Computed values

With HSE, we obtain for a vacancy of Al next to a vacancy of O in theta-Al2O3 (C2/m) (charge +2, spin 3/2, on the Al site with 4 O at a mean 1.77 Å and the O site with 3 Al at a mean 1.83 Å, about Cs symmetry, nucleus: Al with 4 O at 1.75 to 1.80 Å, 3.39 Å from the atom with the most spin, mean of 2 alike) (remark: the ground state is unsure) a ²⁷Al nuclear quadrupole coupling constant (NQCC) of -8.50 MHz, an electric field gradient asymmetry parameter of 0.39, a local spin population from Voronoi analysis of -0.003 electrons, a s-projected spin magnetization within the atom's PAW sphere of -0.002 electrons, a p contribution to the site's PAW-sphere spin magnetisation of -0.003 electrons and a d-projected spin magnetization within the atom's PAW sphere of 0.001 electrons. Calculations on a C–vacancy defect pair (C$_{\mathrm{N}}$–V$_{\mathrm{N}}$) in aluminium nitride (AlN) (charge +1, spin 1/2, about Cs symmetry, nucleus: Al with 4 N at 1.87 to 1.91 Å, 2.98 Å from the atom with the most spin, mean of 2 alike) with r2SCAN on HSE06 geometries (remark: the sign means little, as η is near 1) yield a ²⁷Al nuclear quadrupole coupling constant (NQCC) of -2.96 MHz.